[PBE+D3(BJ)] Mo2WNbS8 [Cm], +1.2% strain applied along the [010] axis: lattice parameter a = 11.85 Å, lattice constant b = 3.237 Å, lattice parameter c = 11.06 Å, density ρ = 5.744 g/cm3, mean NN distance = 2.405 Å, shortest bond length from W to its first coordination sphere = 2.390 Å